Simulation summary

Formula & Symmetry & Theory & Formation energy [eV/atom] \\
\hline
CaMgIn$_6$ & Fm$\bar{3}$m, No. 225 & GGA-PBEsol & -0.21 \\
Cs$_3$PdH$_3$ & P4/mmm, No. 123 & r2SCAN+rVV10 & -0.27 \\
CuTh$_2$N$_3$ & Immm, No. 71 & r²SCAN & -1.32 \\
ScRhSn & Pnma, No. 62 & GGA-PBE & -0.78 \\
Re$_2$Cu$_8$Al$_5$ & I4/mmm, No. 139 & r2SCAN+rVV10 & -0.20 \\
SnGeCl$_4$ & Amm2, No. 38 & r2SCAN+rVV10 & -0.92 \\
TaSbO4 & Cc & GGA-PBEsol & -2.28 \\
NaCuO$_2$ & C2/m, No. 12 & HSE & -0.95 \\
Pd$_3$Cd$_2$Se$_2$ & R$\bar{3}$m, No. 166 & r2SCAN+rVV10 & -0.44 \\
AgGeBr$_3$ & R3c, No. 161 & r2SCAN+rVV10 & -0.48 \\
Bi$_2$In$_2$Se$_3$ & R$\bar{3}$m, No. 166 & r2SCAN+rVV10 & -0.46 \\
BiPtI & P4/nmm, No. 129 & r2SCAN+D4 & -0.27 \\
NaLiHg$_2$ & Fm$\bar{3}$m, No. 225 & r²SCAN & -0.28 \\
K2B12H3Br9 & R3 & r²SCAN & -0.69 \\
MgPt$_2$Zn & I4/mmm, No. 139 & r²SCAN & -0.78 \\
NaAuO$_2$ & Pmna, No. 53 & HSE & -0.59 \\
ZrOsSi & Pnma, No. 62 & r²SCAN & -0.91 \\
K2Ag3BH4 & R3 & r2SCAN+rVV10 & -0.21 \\
La$_5$ThIn$_2$ & P4/mmm, No. 123 & r2SCAN+rVV10 & -0.35 \\
AcGa2 & P6/mmm & GGA-PBEsol & -0.66 \\
NaZnSb & P4/nmm, No. 129 & r²SCAN & -0.41 \\
NaMgBi & Pnma, No. 62 & HSE06+D3 & -0.52 \\
NaAgSe & Pnma, No. 62 & r2SCAN+rVV10 & -0.73 \\
SrCaInN & Pmmn, No. 59 & r2SCAN+rVV10 & -0.76 \\